When AlInN6Sc2Y2 in Cm, #8 is calculated with vdW-DF-C09 (remark: doubtful: it includes the strain energy of another functional's geometry), the energy of mixing ΔE_mix (reference states: Y2Sc3InN6 and Y2Al3InN6, both in space group C2/m) is 36.29 meV/atom.